tellurobismuthite (Bi2Te3) by PET-MAD-S 1.6+D3(BJ) (machine-learned potential) -> formation enthalpy -0.3 eV per atom; vs lab value: formation enthalpy -77.4 kJ/mol, or -0.16 eV/atom (298 K)
ZrNiCuAl (F-43m) by WC -> volume per atom 14 A^3/atom
Be4Te3O (P-43m) by HSE06 -> formation enthalpy -0.7 eV per atom
HfMoV4 (F-43m) by HSE06 -> frequency of the lowest Γ-point optical mode (negative values denote imaginary frequencies) 166.8 1/cm